First-principles data

| Compound | Space group | Method | Electron effective mass along a [m_e] | Electron effective mass along b [m_e] | Electron effective mass along c [m_e] |
|---|---|---|---|---|---|
| RbLiLa$_2$O$_4$ | No. 63 | r²SCAN | 0.64 | 1.1 | 1.9 |